{"formula": "MgZn3Se4", "sg": "P-43m", "case": "Cr on Zn's site, an ordered alloy", "xc": "r²SCAN with HSE06 band edges", "remark": "this method missed its lab check", "lower limit of the stable charge states [e]": -1}
{"formula": "ordered Mg0.5Zn0.5O", "sg": "Pmc21, no. 26", "case": "Ar at an interstitial site, atomically ordered alloy", "xc": "DFT-HSE06", "remark": "the carriers may be the host's own; a lower state may be missing; this method missed its lab check", "lower limit of the stable charge states [e]": 0.00}
{"formula": "ordered Ga0.25Al0.75P", "sg": "P-43m, no. 215", "case": "K dopant on an Al site, atomically ordered alloy", "xc": "DFT-HSE06", "lower limit of the stable charge states [e]": -2}
{"formula": "ordered ZnSe0.25S0.75", "sg": "P-43m, no. 215", "case": "P at an interstitial site, atomically ordered alloy", "xc": "DD-RSH-CAM", "remark": "a lower state may be missing; a further charge may be stable; this method missed its lab check", "lower limit of the stable charge states [e]": -1}
{"formula": "B-Ta2O5", "case": "Pt dopant on a Ta site", "xc": "DD-RSH-CAM", "remark": "a further charge may be stable", "lower limit of the stable charge states [e]": -5}
{"formula": "ordered Sc0.125Al0.875N", "sg": "Cm, no. 8", "case": "Ir dopant on a Sc site, atomically ordered alloy", "xc": "DFT-HSE06", "remark": "a charge may not be stable", "lower limit of the stable charge states [e]": -4}
{"formula": "ordered Hf0.5Zr0.5O2", "sg": "P-1, no. 2", "case": "Er dopant on a Zr site, atomically ordered alloy", "xc": "DD-RSH-CAM", "remark": "a further charge may be stable; this method missed its lab check", "lower limit of the stable charge states [e]": -1}